Task: estimate the r2SCAN result for F on O's site next to a vacancy of Si in Si2N2O in Cmc21 (charge -3).
Answer: average Bader charge of 2 N atoms 2.3 Å from the defect center -2.21 e, Bader charge of one Si atom 2.4 Å from the defect center 3.13 e, Bader charge of one N atom 2.4 Å from the defect center -2.21 e, Bader charge of one Si atom 3.0 Å from the defect center 3.10 e, Bader charge of one Si atom 3.2 Å from the defect center 3.10 e and average Bader charge of 2 N atoms 3.2 Å from the defect center -2.31 e

Q: What does r2SCAN give for an In atom (bonded to 6 O at 2.09 to 2.47 Å) in amorphous InGaZnO4 (defect-free, quenched sample 5) (remark: such values missed their lab check, which had only other elements; a learned potential made the glass)?
A: The indium-115 quadrupolar coupling C_Q is 135 MHz and the η (EFG) is 0.72.

Q: What does LAK on r2SCAN geometries give for an In atom (neighbours O at 2.07, 2.07, 2.11, 2.16 and 2.23 Å; nearest metal In at 3.21 Å; 4.39 Å from the defect) at an O vacancy holding one H (charge 0; as H on metal; the missing O was bonded to 3 In and 1 Ga; nearest metals Ga at 1.6 Å, In at 2.3 Å, In at 2.5 Å, In at 3.6 Å and Ga at 3.8 Å) in amorphous In-Ga-Zn oxide (In:Ga:Zn = 3:1:1) (remark: not checked against measurements; a learned potential made the glass; it may ionize in a larger cell; the isotropic part lacks core polarization; this form is never the stable one in HSE06)?
A: The ¹¹⁵In Fermi contact hyperfine coupling is 117 MHz, the ¹¹⁵In A-tensor principal value (smallest by absolute value) is 115 MHz, the intermediate-magnitude principal value of the ¹¹⁵In hyperfine tensor is 116 MHz and the ¹¹⁵In A-tensor principal value (largest by absolute value) is 121 MHz.

Q: What does r2SCAN with HSE06 band edges give for W<sub>Nb</sub> in B-niobium pentoxide in C2/c, monoclinic (remark: a further charge may be stable)?
A: The upper limit of the stable charge-state range is 1 e and the lower limit of the stable charge states is 0.00 e.

Task: estimate the r2SCAN+rVV10 result for one Au atom on a free-standing 1H-MoTe<sub>2</sub> monolayer with a top-bottom Te vacancy pair at the closest possible separation (remark: this method missed its lab check).
Answer: binding energy at the most stable site, relative to the free atom (positive = bound) 3.28 eV, penetration transition-state energy vs. free atom -2.60 eV, energy at the most stable site relative to bulk Au 0.54 eV, energy relative to bulk Au at the transition state for passing through 1.21 eV, energy at the global minimum site vs. adatom on the pristine sheet -1.89 eV and energy at the through-sheet saddle point with respect to an adatom on the defect-free sheet -1.21 eV

Q: What does RPBE//r2SCAN+rVV10 give for the reaction SiH4(g) → SiH3* + H* (dissociative adsorption) at neighbouring atoms of two dimers in one row (bare Ge and bare Ge) on clean Si(001)-(2×1) (lateral cell area of 2.36 nm²) (remark: not checked against measurements)?
A: The binding energy before reaction (negative if bound) is 0.19 eV.

Q: What does optB88-vdW//rev-vdW-DF2 give for the reaction H2O* + Cl* → HCl* + OH* on Si-terminated Mo3Si(110) (remark: the same calculation in rev-vdW-DF2 missed its lab check)?
A: The E<sub>a</sub> relative to separately adsorbed reactants is 0.62 eV.

Task: estimate the r2SCAN + T-matrix and Boltzmann transport result for Y on Si's site in 4H-SiC in P63mc (4H polytype, quasi-cubic (k) Si site, charge -1, no free-carrier scattering, 1e20 defects/cm³) (remark: this method missed its lab check on dopants that give free carriers).
Answer: mode-averaged phonon scattering rate at 2 THz due solely to defect-induced mass disorder 0.40 ns⁻¹, mode-averaged phonon scattering rate at 3 THz due solely to defect-induced mass disorder 2.6 ns⁻¹, mode-averaged phonon scattering rate at 4 THz due solely to defect-induced mass disorder 13 ns⁻¹, mode-averaged phonon scattering rate at 6 THz due solely to defect-induced mass disorder 270 ns⁻¹, mode-averaged phonon scattering rate at 8 THz due solely to defect-induced mass disorder 99 ns⁻¹ and mode-averaged phonon scattering rate at 12 THz due solely to defect-induced mass disorder 58 ns⁻¹

Q: What does PBEsol give for the Σ15 (5-12)[11-2] symmetric tilt grain boundary in CsCl-type RuAl (remark: not checked against measurements)?
A: The separation work is 4.02 J/m².

Q: What does B3LYP-D4/C-PCM with 12 explicit outer waters give for the aqueous [Co(C<sub>2</sub>H<sub>4</sub>NO<sub>2</sub>)(H<sub>2</sub>O)<sub>4</sub>]²⁺ ion (octahedral, singlet, ligand bound by 1 amine N and 1 carboxyl O; ligand, in any protonation state: glycinate)?
A: The average Co–O(carboxyl) bond length is 1.878 angstrom, the d<sub>av</sub>(Co–N_amine) is 1.925 angstrom, the mean Co–O(aqua) distance is 1.935 angstrom, the number of hydrogen bonds donated to outer-sphere water molecules is 9 and the hydrogen-bond number N<sub>HB</sub> (donor: outer waters, acceptor: solute) is 2.

Task: estimate the scalar-relativistic Hartree-Fock result for a single gas-phase pair of neutral Li and Hg atoms (most stable electronic state found, E = 0 for the dissociated atoms) (remark: not checked against measurements).
Answer: interatomic potential at 2.6 Å 0.249 eV

Task: estimate the r2SCAN + Boltzmann transport with a constant mean free path result for LuCd<sub>2</sub> in P6/mmm, hexagonal (r2SCAN-optimized geometry) (remark: this method missed its lab check; the lattice has imaginary phonons at 295 K in one or more functionals; the mean Hall coefficient's sign depends on the scattering that is assumed; the bands' parts of the mean Hall coefficient nearly cancel, so unequal scattering could change even its sign).
Answer: ordinary R<sub>H</sub> (B ∥ a, B → 0, 295 K) -1.51 ×10⁻¹⁰ m³/C, ordinary part of the weak-field Hall coefficient at 295 K for H//c (R<sub>H</sub> < 0 if electron-like) 2.66 ×10⁻¹⁰ m³/C and ordinary ⟨R<sub>H</sub>⟩ (295 K, B → 0, orientation average) -0.120 ×10⁻¹⁰ m³/C

Task: estimate the r2SCAN result for Pd<sub>Sc</sub> in Al<sub>3</sub>Sc (scandium trialuminide) in Pm-3m, cubic.
Answer: defect relaxation volume (216-site supercell) -1.7 Å³, distance from the point-defect atom to the closest aluminum atom 2.52 angstrom, off-centre displacement of the Pd defect atom from its site 0.65 angstrom and Bader charge on the Pd point-defect atom -2.19 e

Q: What does r2SCAN-D4/SMD//B3LYP-D4 give for the aqueous reaction Si(NH<sub>2</sub>)<sub>3</sub>-NHSi(NH<sub>2</sub>)<sub>3</sub> + HF + H<sub>3</sub>O⁺ (Si–N cleavage, silicon nitride cluster model) (3 additional explicit water molecules, 1 M preassociated etchant, associative pathway) (remark: this method missed its lab check; probably overstates the barrier, as another protonated group would leave first; ωB97M-V's Si-N barriers are far below those from measured etch rates)?
A: The largest free energy barrier at 25 °C measured from the reactants or any preceding minimum is 53.8 kJ/mol and the log10 of the pseudo-first-order Eyring rate constant per bond in s⁻¹ at 25 °C and 1 mol/L preassociated etchant is 3.4.

Task: estimate the transition-state theory on optB88-vdW//r2SCAN+rVV10 result for MoO2Cl2 adsorbed on Ru(0001), with a quarter layer of O in hcp hollows (2×2) (1.01 nm² cell, gas at 10 Pa) (remark: not checked against measurements).
Answer: log10 of the equilibrium fractional coverage of the molecular (non-dissociated) precursor state at 250 °C, ignoring its reactions 0.0

Task: estimate the r2SCAN-D4//ωB97X-D3(BJ) result for the reaction BaH<sub>2</sub>(g) + e⁻ → BaH(g) + H⁻(g) (remark: not checked against measurements).
Answer: thermochemical threshold at 0 K 1.73 eV